Computed values

Ho$_{5}$Ni$_{2}$In$_{4}$ [Pbam]
functional: r2SCAN meta-GGA
ρ × λ (worst axis): 49.5 ×10⁻¹⁶ Ω m²

half-Heusler MgNiSb [F-43m]
functional: r2SCAN meta-GGA
unscreened free-carrier plasma energy ħω_p: 5.88 eV
ħω of the lowest plasmon: 2.11 eV
width of the transparent region above the plasmon frequency: 0.00 eV
negative of the ratio of the real to the imaginary part of the permittivity at 633 nm: 0.39
solar absorptance at zero transmittance: 45 %
light transmittance τ$_{v}$ of a 10 nm layer: 76 %

SrMg$_{2}$In$_{6}$ [Immm]
functional: r2SCAN meta-GGA
ε″ (interband, 3 eV): 16
ε″ (interband, 5 eV): 2.7

Rb2DyTmSe4 [P2/m]
functional: r²SCAN+rVV10
remark: 4f levels left out
theoretical bandgap: 2.25 eV

Fe$_{2}$Pd$_{3}$Pt$_{3}$ [Pmmm]
functional: r2SCAN meta-GGA
shear elastic modulus: 80.6 GPa
Young modulus: 215 GPa
Poisson's ratio: 0.33
crystal density: 14.5 g/cm3
bulk modulus B: 217 GPa
Ranganathan–Ostoja-Starzewski anisotropy index: 0.53

Mg$_{3}$Pt$_{2}$Ag [P4/mmm]
functional: r2SCAN meta-GGA
unscreened free-carrier plasma energy ħω_p: 6.67 eV
minimum unscreened plasma energy over polarizations: 6.27 eV
ħω of the lowest plasmon: 14.65 eV
negative of the ratio of the real to the imaginary part of the permittivity at 633 nm: 1.3
solar absorptance at zero transmittance: 24 %
light transmittance τ$_{v}$ of a 10 nm layer: 33 %

Hf$_{3}$Ni$_{2}$Pd$_{2}$As$_{4}$ [Pm]
functional: r2SCAN meta-GGA
formation energy per atom: -0.81 eV per atom

Zn$_{2}$CrSbO$_{6}$ [P2$_{1}$/m]
functional: r²SCAN+U
magnetic ordering (Curie) temperature: 7.0 K
T$_{MFA}$: 23 K
Weiss constant θ: 23 K
magnon bandwidth: 7.7 meV

ordered Hg$_{0.5}$Cd$_{0.5}$S [P3m1]
functional: r²SCAN+rVV10
m$_{n}$* parallel to the (001) plane: 0.082 m_0
effective mass of electrons along the crystallographic c axis: 0.093 m_0

Ba$_{2}$Cu$_{3}$InGe$_{4}$ [P$\bar{4}$m2]
functional: r2SCAN meta-GGA
dip position in the reflection spectrum: 540 nm
reflectance at the dip: 44 %

Sr$_{2}$NiUO$_{6}$ [P2$_{1}$/c]
functional: r²SCAN+U
Ni spin moment magnitude (with SOC): 1.69 μB

NbMoRu [P4/nmm]
functional: r2SCAN meta-GGA
ε″ (interband, 0.5 eV): 69
ε″ (interband, 0.75 eV): 55
ε″ (interband, 1 eV): 58
ε″ (interband, 1.25 eV): 43
ε″ (interband, 1.5 eV): 53
ε″ (interband, 2 eV): 46

C$_{4}$H$_{4}$BrN$_{2}$NaO$_{3}$ [C2/c]
functional: r²SCAN+rVV10 shifted to the HSE06 gap
RI at 589 nm (along b): 1.62
refractive index at 589 nm normal to the bc plane: 1.75
index of refraction for c-polarized light (589 nm): 1.82

Ni$_{5}$Ga [Cmmm]
functional: r2SCAN meta-GGA
bulk modulus: 206 GPa

Ti$_{5}$TaC$_{5}$ [C2/m]
functional: r2SCAN meta-GGA
ε″ (interband, 0.5 eV): 41
ε″ (interband, 0.75 eV): 29
ε″ (interband, 1 eV): 24
ε″ (interband, 1.25 eV): 23
ε″ (interband, 1.5 eV): 25
ε″ (interband, 2 eV): 16

Sc$_{2}$CoPdC [P4/mmm]
functional: r2SCAN meta-GGA
CIE 1976 lightness: 73
a* coordinate in CIELAB color space: -2
b* value: 2
C*$_{ab}$: 3